Calculated properties

Calculations on BaSrCu2As2 (space group P-3m1, trigonal) with r2SCAN meta-GGA yield a ΔE_f of -0.92 eV atom⁻¹.

Calculations on HfCoRhCu (space group Pmmm, orthorhombic) with r2SCAN meta-GGA yield a ΔE_f of -0.40 eV atom⁻¹.

Calculations on CsLiHfSe3 (space group Cmcm) with r2SCAN+rVV10 yield a ΔE_f of -1.58 eV atom⁻¹.

With r2SCAN meta-GGA, we obtain for InAlWO6 (space group P-31c, trigonal) a ΔE_f of -2.45 eV atom⁻¹.

With r2SCAN meta-GGA, we obtain for Li2YbTa2O7 (space group I4/mmm, tetragonal) a ΔE_f of -3.00 eV atom⁻¹.

With r2SCAN meta-GGA, we obtain for Y6O (space group Pnma, orthorhombic) a ΔE_f of -0.85 eV atom⁻¹.

With r2SCAN meta-GGA, we obtain for Ta7Ir6 (space group R-3m, rhombohedral) a ΔE_f of -0.57 eV atom⁻¹.

With r2SCAN+rVV10, we obtain for CsDyMgCl6 (space group P312, trigonal) a ΔE_f of -2.48 eV atom⁻¹.

Calculations on TlAgNpS3 (space group Cmcm, orthorhombic) with r2SCAN meta-GGA yield a ΔE_f of -1.15 eV atom⁻¹.

With r2SCAN+rVV10, we obtain for In5AtBr4 (space group C2/m, monoclinic) a ΔE_f of -0.61 eV atom⁻¹.

Calculations on La2Pt4CuAs3 (space group P-4m2, tetragonal) with r2SCAN meta-GGA yield a ΔE_f of -0.96 eV atom⁻¹.

With r2SCAN+rVV10, we obtain for MgGaBi (space group Pnma) a ΔE_f of -0.03 eV atom⁻¹.

With r2SCAN+rVV10, we obtain for Mn2Te3Se (space group Pm, monoclinic) a ΔE_f of -0.47 eV atom⁻¹.

Calculations on TiW4B6 (space group Cmmm, orthorhombic) with r2SCAN meta-GGA yield a ΔE_f of -0.57 eV atom⁻¹.

Calculations on BaTbIO6 (space group P312, trigonal) with r2SCAN meta-GGA yield a ΔE_f of -2.06 eV atom⁻¹.

With r2SCAN meta-GGA, we obtain for V2GaN (space group R-3m, rhombohedral) a ΔE_f of -0.82 eV atom⁻¹.